Computed values

With r2SCAN+rVV10, we obtain for the reaction O-H* + Si(OEt)4 + H2O → O-Si(OEt)3* + EtOH + H2O (first ligand exchange) on SiO2(101) (α-cristobalite, 4.9 single silanols/nm²) (1.63 nm² cell) a position of the slab's highest filled level on the vacuum scale following the reaction and release of any volatile product of -7.07 eV, a vacuum-referenced LUMO level of the slab after the step and desorption of any gaseous product of -0.90 eV and a μ_after − μ_before for the surface in this step (per cell, outward component, without any gaseous product) of 0.62 e Å.